Calculated properties

We ran r2SCAN+rVV10 on the band of the antisymmetric deformation of CH3 bonded to Si (6 modes per cell) at the reacting site after the step Hf-O-H* + SiMe3(NMe2) → Hf-O-SiMe3* + HNMe2 (earlier: HfCl4 binds at O-H and loses Cl as HCl, then H2O replaces the grafted group's Cl with OH, releasing HCl (three times)) on α-cristobalite SiO2(101) with 4.9 single silanols per nm² (1.6 nm² cell) (remark: not checked against measurements; the product may have lower forms) and found that its absolute IR intensity A per cell (E-field perpendicular to the surface) is 3.0 km/mol.